Pd on Pd(100) at +2% strain, at 540 K and 100 ML/s
functional: PBE hop and exchange barriers with kinetic Monte Carlo
fraction of atoms intermixed into the seed by exchange: 0.0 %